{"formula": "magnesium rhodium fluoride (MgRhF6)", "sg": "P312", "xc": "DFT (r2SCAN)", "magnesium phonon band centre [cm-1]": 308, "rhodium phonon band centre [cm-1]": 281, "fluorine phonon band centre [cm-1]": 316}
{"formula": "sodium iron oxide (Na4FeO3)", "sg": "Cc", "xc": "r2SCAN+U", "sodium phonon band centre [cm-1]": 203, "iron phonon band centre [cm-1]": 216, "oxygen phonon band centre [cm-1]": 356}
{"formula": "BiCdS2Cl", "sg": "Pnma", "xc": "DFT (r2SCAN)", "bismuth phonon band centre [cm-1]": 76, "cadmium phonon band centre [cm-1]": 92, "sulfur phonon band centre [cm-1]": 227, "chlorine phonon band centre [cm-1]": 139}
{"formula": "lanthanum magnesium gold phosphide (LaMgAuP2)", "sg": "P3m1", "xc": "DFT (r2SCAN)", "lanthanum phonon band centre [cm-1]": 113, "magnesium phonon band centre [cm-1]": 231, "gold phonon band centre [cm-1]": 54, "phosphorus phonon band centre [cm-1]": 246}
{"formula": "h-TiAl2", "xc": "DFT (r2SCAN)", "titanium phonon band centre [cm-1]": 233, "aluminum phonon band centre [cm-1]": 279}
{"formula": "γ′-Cu3Al", "xc": "DFT (r2SCAN)", "copper phonon band centre [cm-1]": 164, "aluminum phonon band centre [cm-1]": 273}
{"formula": "Sr2Cu3O5", "sg": "Cmmm", "xc": "DFT (r2SCAN)", "strontium phonon band centre [cm-1]": 146, "copper phonon band centre [cm-1]": 218, "oxygen phonon band centre [cm-1]": 371}
{"formula": "barium praseodymium manganese sulfide (BaPr2MnS5)", "sg": "I4/mcm", "xc": "DFT (r2SCAN)", "barium phonon band centre [cm-1]": 70, "praseodymium phonon band centre [cm-1]": 108, "manganese phonon band centre [cm-1]": 186, "sulfur phonon band centre [cm-1]": 207}
{"formula": "iron platinum nitride (Fe3PtN)", "sg": "Pm-3m", "xc": "DFT (r2SCAN)", "iron phonon band centre [cm-1]": 197, "platinum phonon band centre [cm-1]": 96, "nitrogen phonon band centre [cm-1]": 541}
{"formula": "strontium nickel fluoride (SrNi2F8)", "sg": "C2", "xc": "r2SCAN+U", "strontium phonon band centre [cm-1]": 116, "nickel phonon band centre [cm-1]": 323, "fluorine phonon band centre [cm-1]": 316}
{"formula": "mercury cadmium sulfide (Hg3CdS4)", "sg": "Pmn2_1", "xc": "r2SCAN+rVV10", "mercury phonon band centre [cm-1]": 56, "cadmium phonon band centre [cm-1]": 98, "sulfur phonon band centre [cm-1]": 242}
{"formula": "LaMn4Al8", "sg": "I4/mmm", "xc": "DFT (r2SCAN)", "lanthanum phonon band centre [cm-1]": 121, "manganese phonon band centre [cm-1]": 205, "aluminum phonon band centre [cm-1]": 253}
{"formula": "rutile FeF2", "sg": "P42/mnm", "xc": "r2SCAN+U", "iron phonon band centre [cm-1]": 215, "fluorine phonon band centre [cm-1]": 279}
{"formula": "potassium neodymium sulfide (KNdS2)", "sg": "R-3m", "xc": "r2SCAN+rVV10", "potassium phonon band centre [cm-1]": 127, "neodymium phonon band centre [cm-1]": 111, "sulfur phonon band centre [cm-1]": 212}
{"formula": "rhodium niobium oxide (RhNbO4)", "sg": "I4_1md", "xc": "DFT (r2SCAN)", "rhodium phonon band centre [cm-1]": 250, "niobium phonon band centre [cm-1]": 223, "oxygen phonon band centre [cm-1]": 470}
{"formula": "copper tin sulfide (Cu2SnS2)", "sg": "Pm", "xc": "DFT (r2SCAN)", "copper phonon band centre [cm-1]": 103, "tin phonon band centre [cm-1]": 84, "sulfur phonon band centre [cm-1]": 228}
{"formula": "HgCd7Te8", "sg": "F-43m", "xc": "r2SCAN+rVV10", "mercury phonon band centre [cm-1]": 59, "cadmium phonon band centre [cm-1]": 95, "tellurium phonon band centre [cm-1]": 108}
{"formula": "calcium gold arsenide (CaAuAs)", "sg": "P6_3/mmc", "xc": "DFT (r2SCAN)", "average phonon frequency ⟨ω⟩ [cm-1]": 121, "ΘD from the first moment of the phonon DOS [K]": 232, "widest phononic band gap [cm-1]": 25, "zero-point energy (ZPE) [meV per atom]": 22.5, "constant-volume specific heat capacity at 298 K [J/(g K)]": 0.232}
{"formula": "Ag6TaNbS8", "sg": "P-4m2", "xc": "r2SCAN+rVV10", "silver phonon band centre [cm-1]": 83, "tantalum phonon band centre [cm-1]": 151, "niobium phonon band centre [cm-1]": 220, "sulfur phonon band centre [cm-1]": 264}
{"formula": "antiperovskite Sr3SbN", "xc": "r2SCAN+rVV10", "strontium phonon band centre [cm-1]": 111, "antimony phonon band centre [cm-1]": 85, "nitrogen phonon band centre [cm-1]": 339}
{"formula": "copper(I) tetrabromoaluminate", "sg": "P-42c", "xc": "r2SCAN+rVV10", "copper phonon band centre [cm-1]": 100, "aluminum phonon band centre [cm-1]": 338, "bromine phonon band centre [cm-1]": 113}
{"formula": "tetragonal CsAuI3 perovskite", "xc": "r2SCAN+rVV10", "cesium phonon band centre [cm-1]": 38, "gold phonon band centre [cm-1]": 86, "iodine phonon band centre [cm-1]": 72}
{"formula": "scandium gallium carbide (Sc3GaC)", "sg": "Pm-3m", "xc": "DFT (r2SCAN)", "scandium phonon band centre [cm-1]": 216, "gallium phonon band centre [cm-1]": 123, "carbon phonon band centre [cm-1]": 525}
{"formula": "orthorhombic CaVO3", "xc": "r2SCAN+U", "calcium phonon band centre [cm-1]": 200, "vanadium phonon band centre [cm-1]": 305, "oxygen phonon band centre [cm-1]": 412}